First-principles data

At the r²SCAN+rVV10 level, BL ZnIn2S4 shows a normal stiffness of 47.3 GPa/nm, a shear stiffness of 14.1 GPa/nm and a vertical gap between the layers' outermost atomic centres of 2.959 Å.